r²SCAN gives Al4PSb3 in R3m a theoretical largest gap near E<sub>F</sub> of 0.709 eV and a theoretical gap between the highest occupied and lowest unoccupied levels of 0.709 eV.
HISS gives the (001) face of alpha-sodium vanadium trioxide in C2/c (11.1-Å-thick slab) a VBM depth below vacuum of 8.79 eV.